Calculated properties

B3LYP-D4/C-PCM with no outer waters run on [Mn(HO2)2(H2O2)(OH)(H2O)2](aq), octahedral, quintet, ligand bound by 2 O and 1 OH, protonated at O ×3 and coordinated O; ligand, in any protonation state: peroxide finished: shortest bond length from Mn to the ligand's O = 1.895 Å, longest bond length from Mn to the ligand's O = 1.917 Å, bond length from Mn to the ligand's OH = 2.516 Å, bond length from Mn to hydroxide = 1.895 Å, shortest bond length from Mn to water = 2.040 Å, longest bond length from Mn to water = 2.258 Å
PBE0-D3(BJ)//ωB97X-D3(BJ) run on the gas-phase dissociative electron attachment e⁻ + [CuCl]2 → CuCl⁻ + CuCl (remark: not checked against measurements) finished: thermochemical threshold energy at 0 K = 0.80 eV
DFT (LDA) run on antipolar Pbca phase of ZrO2 with Y substituted on 6.25% of the cation sites and 1.56% of the O sites vacant for charge compensation, epitaxially strained to the (111) plane of the polar phase at +2% biaxial strain, in its own lowest-energy orientation, single Zr30Y2O63 SQS (remark: not checked against measurements) finished: theoretical band gap (counting any defect levels) = 3.52 eV
DFT-PBEsol run on Al2Ca with an amorphous structure, prepared by the melt-quenching technique (remark: a learned potential made the glass) finished: density of states at the Fermi level = 0.48 states/(eV atom), energy above the Fd-3m crystal = 0.204 eV/atom
RPBE//rev-vdW-DF2 run on reaction HF* → F* + H* on Al-terminated θ-CuAl2(001) precovered with 10.9 F per nm², periodic surface cell of 1.46 square nanometres (remark: the layer has a lower arrangement that the search missed; the barrier may be too high, as the path starts above the reactants' lowest state; the surface itself rearranges; counts from the reactant's rearranged layer; the top may be too high, as its layer is in a higher form than the reactant's; the search may have missed a lower arrangement of the layer; may include a further rebuilding of the surface; any barrier to entering the layer is left out; the saddle is mainly another motion than the bond's breaking) finished: energy of the transition state relative to the gas-phase reactant = 0.34 eV
ωB97X-D3(BJ) run on the gas-phase abstraction Ru(CH2CHCHCH2)(PhEt) + Cl → Ru(cyclo[C(CH2CH2)CHCHCHCHCH])(CH2CHCHCH2) + HCl, PhEt: ethylbenzene finished: reaction entropy at 298 K and 1 bar = 26.7 J/(mol K), zero-point contribution to the reaction enthalpy = -21.2 kJ/mol
r2SCAN on r2SCAN+rVV10 geometries run on bare monoclinic HfO2(-111), surface Hf atom (bonded to 6 O, and to O of the adsorbate; 1.4 Å below the adsorbate-free surface's top heavy atom; one of 2 alike) beside reacted acetic acid (split into C2H3O2 (on Hf) and H (on O)), coverage 0.76 per nm² (remark: other products may be lower) finished: Bader charge of Hf (ground state) = 2.65 e, Bader charge of Hf (with the core hole, counting its charge) = 2.79 e, range of the initial-state Hf 4f7/2 shifts over the like atoms (highest less lowest) = 0.19 eV
r2SCAN+rVV10 run on HNMe2 adsorbed on fluorinated rutile TiO2(110), with 5.2 terminal F and 5.2 bridging F per nm², coverage 0.87 per nm², intact (remark: the surface is metastable, as it has a lower form) finished: deformation energy of the surface = 1.17 eV, deformation energy of the adsorbate = 0.08 eV, interaction energy of the deformed adsorbate and surface = -2.15 eV, nonlocal dispersion term of the adsorption energy = -0.32 eV